With a dielectric-dependent hybrid+SOC, we obtain for β-Al1.25In0.5Ga0.25O3/β-(Al0.25Ga0.75)2O3, (−201) orientation, at the in-plane lattice constant of β-Al1.25In0.5Ga0.25O3 an electron barrier from the first layer into the second of -0.347 eV, a computed first layer's gap of 5.589 eV and a computed second layer's gap of 5.281 eV.
Calculations on β-AlGaO3/β-Al0.75In0.25GaO3, (010) orientation, at the in-plane lattice constant of β-Ga2O3 with a dielectric-dependent hybrid+SOC yield an electron barrier from the first layer into the second of -0.549 eV, a computed first layer's gap of 6.116 eV and a computed second layer's gap of 5.541 eV.
With HSE06+SOC, we obtain for GaSb/In0.5625Al0.4375As0.8125Sb0.1875, (001) orientation, at the in-plane lattice constant of GaSb an electron barrier from the first layer into the second of -0.345 eV, a hole barrier from the first layer into the second of 0.550 eV, a computed first layer's gap of 0.589 eV and a computed second layer's gap of 0.795 eV.
Calculations on Ba0.5Sr0.5TiO3/SrHfO3, (001) orientation, at the in-plane lattice constant of LaAl0.25In0.75O3 with a dielectric-dependent hybrid+SOC (remark: this method failed a lab check: barrier for electrons) yield an electron barrier from the first layer into the second of 2.303 eV.
With HSE06+SOC, we obtain for InP/CdS, (110) orientation, at the in-plane lattice constant of InP (remark: this method failed a lab check: barrier for electrons) an electron barrier from the first layer into the second of -0.207 eV. As measured, the interface of CdS with InP has a conduction band offset of 0.56 eV (InP's edge is the higher).
With HSE06+SOC, we obtain for CdMgS (Cd fraction 0.875)/CdMgS (Cd fraction 0.25), (001) orientation, at the in-plane lattice constant of ZnSe an electron barrier from the first layer into the second of 0.868 eV, a hole barrier from the first layer into the second of 0.533 eV, a computed first layer's gap of 2.303 eV and a computed second layer's gap of 3.704 eV.
With HSE06+SOC, we obtain for SiGe (Ge fraction 0.625)/SiSn (Sn fraction 0.09375), (001) orientation, at the in-plane lattice constant of Si0.75Ge0.25 an electron barrier from the first layer into the second of -0.260 eV, a hole barrier from the first layer into the second of 0.264 eV, a computed first layer's gap of 0.814 eV and a computed second layer's gap of 0.818 eV.
Calculations on ZnS0.25Se0.5Te0.25/Hg0.3125Zn0.375Mg0.3125S0.6875Se0.3125, (001) orientation, at the in-plane lattice constant of GaAs with HSE06+SOC yield an electron barrier from the first layer into the second of -0.658 eV, a hole barrier from the first layer into the second of 0.722 eV, a computed first layer's gap of 1.961 eV and a computed second layer's gap of 2.025 eV.
With a dielectric-dependent hybrid+SOC, we obtain for β-Al0.5In0.25Ga1.25O3/β-Al0.5In0.5GaO3, (010) orientation, at the in-plane lattice constant of β-Ga2O3 an electron barrier from the first layer into the second of -0.346 eV, a computed first layer's gap of 5.172 eV and a computed second layer's gap of 4.691 eV.
Calculations on ZnTe/Hg0.4375Cd0.125Mg0.4375Se on ZnTe(001) with HSE06+SOC yield an electron barrier from the first layer into the second of -1.395 eV, a hole barrier from the first layer into the second of 0.770 eV, a computed first layer's gap of 1.989 eV and a computed second layer's gap of 1.364 eV.
With HSE06+SOC, we obtain for ZnSeTe (Te fraction 0.3125)/HgMgS (Hg fraction 0.1875), (001) orientation, at the in-plane lattice constant of Hg0.4375Mg0.5625S an electron barrier from the first layer into the second of -0.246 eV, a hole barrier from the first layer into the second of 1.539 eV, a computed first layer's gap of 1.866 eV and a computed second layer's gap of 3.159 eV.
Calculations on In0.625Ga0.375As0.9375P0.0625/In0.5Al0.5As on InP(110) with HSE06+SOC yield an electron barrier from the first layer into the second of 0.532 eV, a hole barrier from the first layer into the second of 0.281 eV, a computed first layer's gap of 0.606 eV and a computed second layer's gap of 1.420 eV.
Calculations on AlP/GaP, (001) orientation, at the in-plane lattice constant of GaAs0.125P0.875 with HSE06+SOC yield an electron barrier from the first layer into the second of 0.536 eV, a hole barrier from the first layer into the second of -0.632 eV, a computed first layer's gap of 2.248 eV and a computed second layer's gap of 2.152 eV. In experiments on the interface of AlP with GaP (zincblende), the valence band offset is 0.55 eV (GaP's edge is the higher).
With HSE06+SOC, we obtain for Al0.75Ga0.25As0.8125P0.1875/AlGaAs (Al fraction 0.6875), (001) orientation, at the in-plane lattice constant of GaAs an electron barrier from the first layer into the second of 0.127 eV, a hole barrier from the first layer into the second of -0.113 eV, a computed first layer's gap of 1.941 eV and a computed second layer's gap of 1.954 eV.
Calculations on Hg0.5Mg0.5S/GaAs0.5P0.5 on Ge(110) with HSE06+SOC (remark: this method failed a lab check: barrier for electrons) yield an electron barrier from the first layer into the second of 0.771 eV.
With a dielectric-dependent hybrid+SOC, we obtain for La0.5Bi0.5GaO3/KTaO3, (001) orientation, at the in-plane lattice constant of La0.5Bi0.5GaO3 (remark: this method failed a lab check: barrier for electrons) an electron barrier from the first layer into the second of -1.044 eV.
Calculations on AlSb/GaAsSb (Sb fraction 0.8125), (001) orientation, at the in-plane lattice constant of GaSb with HSE06+SOC yield an electron barrier from the first layer into the second of -0.674 eV, a hole barrier from the first layer into the second of -0.411 eV, a computed first layer's gap of 1.456 eV and a computed second layer's gap of 0.371 eV.
With HSE06+SOC, we obtain for InAsP (P fraction 0.25)/InAsP (P fraction 0.4375), (001) orientation, at the in-plane lattice constant of InAs0.5625P0.4375 an electron barrier from the first layer into the second of 0.079 eV, a hole barrier from the first layer into the second of 0.111 eV, a computed first layer's gap of 0.551 eV and a computed second layer's gap of 0.741 eV.
With HSE06+SOC, we obtain for AlGaSb (Al fraction 0.375)/AlGaSb (Al fraction 0.9375), (001) orientation, at the in-plane lattice constant of GaSb an electron barrier from the first layer into the second of 0.112 eV, a hole barrier from the first layer into the second of 0.253 eV, a computed first layer's gap of 1.058 eV and a computed second layer's gap of 1.423 eV.
Calculations on In0.4375Al0.5625As/In0.5625Al0.4375As on In0.375Ga0.625As(001) with HSE06+SOC yield an electron barrier from the first layer into the second of -0.179 eV, a hole barrier from the first layer into the second of -0.109 eV, a computed first layer's gap of 1.608 eV and a computed second layer's gap of 1.320 eV.
With a dielectric-dependent hybrid+SOC, we obtain for β-(Al0.375Ga0.625)2O3/β-Ga2O3, (010) orientation, at the in-plane lattice constant of β-Al0.5Ga1.5O3 an electron barrier from the first layer into the second of -0.786 eV, a computed first layer's gap of 5.912 eV and a computed second layer's gap of 5.159 eV.
With HSE06+SOC, we obtain for In0.375Al0.625As0.5P0.5/AlAs0.625P0.375 on GaAs(001) an electron barrier from the first layer into the second of -0.244 eV, a hole barrier from the first layer into the second of 0.178 eV, a computed first layer's gap of 2.001 eV and a computed second layer's gap of 1.935 eV.
With HSE06+SOC, we obtain for MgSSe (Se fraction 0.5)/CdS, (001) orientation, at the in-plane lattice constant of InP an electron barrier from the first layer into the second of -1.330 eV, a hole barrier from the first layer into the second of -0.367 eV, a computed first layer's gap of 3.788 eV and a computed second layer's gap of 2.092 eV.
With a dielectric-dependent hybrid+SOC, we obtain for SrHf0.5Ti0.5O3/LaScO3, (001) orientation, at the in-plane lattice constant of NdScO3 (remark: this method failed a lab check: barrier for electrons) an electron barrier from the first layer into the second of 1.611 eV.